a parallel bilayer of InSe in AbbA AbbA stacking, under a vertical pressure of 8 GPa, sites lettered from the bottom, anions in capitals
functional: optB86b-vdW
remark: not checked against measurements; sensitive to the choice of valence shells
energy (enthalpy) relative to AbbA BccB stacking: 621.27 meV per unit cell
interlayer spacing between the facing atomic planes: 3.121 Å